compound & case & method & remark & A$_{iso}$(⁸⁹Y) [MHz] & ⁸⁹Y uniaxial hyperfine constant (A∥ − a$_{iso}$)/2 [MHz] \\
\hline
cubic yttrium oxide & vacancy-N pair ($\mathrm{V_{O}}$–$\mathrm{N_{O}}$), charge 0, spin 1/2, about C1 symmetry, nucleus: Y with 5 O at 2.22 to 2.30 Å, with the most spin & r2SCAN on HSE06 geometries & hardly checked against measurements for such a metal; the orbital term is left out, and may be large; the isotropic part lacks core polarization & -76.0 & -7.41 \\